Computed values

r2SCAN+rVV10 predicts that the etch step (*Si)2SiBr2 + Br(g) → (*Si)SiBr3 + *Si• (Br• breaking the Si-Si back bond; once the site has reacted with 1 HBr) on Si(111) whose top-layer Si atoms each carry one H (in-plane supercell area: 1.15 nm2) (remark: its electronic state is in doubt; the saddle covers only a later part of the step) has a Si-Br distance at the transition state (a bond that the reaction forms) of 2.33 Å, a Si-Si distance at the transition state (a bond that the reaction breaks) of 2.79 Å and a lower bound on the transition state's imaginary frequency of 13 cm-1.